DFT results

At the r2SCAN meta-GGA level, HfAsNBr2 (space group P21/m, No. 11) shows an ε∞ of 5.39.

According to r2SCAN meta-GGA, HgPbP2 (space group I-42d, No. 122) has a crystallographic density Dx of 7.22 g cm⁻³, an energy relative to competing phases of 203 meV/atom, a cohesive energy Ec of 2.35 eV/atom and a density of states at the Fermi level of 0.02 per eV per atom.

At the r2SCAN meta-GGA level, Hf4C3N (space group Pm-3m, No. 221) shows a ΔHf of -1.35 eV/atom.

According to linear response in PBEsol, LiScRuSn (space group F-43m) has a total EPC strength of 0.49.

At the r2SCAN meta-GGA level, CaAlB4 (space group Cmmm, No. 65) shows a net spin moment of 0.00 μB per atom.

At the PBE, from the optical spectrum level, Li3B2H (space group Cmcm, No. 63) (wavelength: 633, thickness: 10) shows a conduction-electron plasma energy of 2.30 eV.

At the r2SCAN meta-GGA level, CsTaO(OH)4 (space group Imm2, No. 44) shows an energy relative to competing phases of 3 meV/atom.

At the HSE06 hybrid DFT level, TlOH·H2O (space group Pc, No. 7) shows a theoretical energy band gap of 3.91 eV.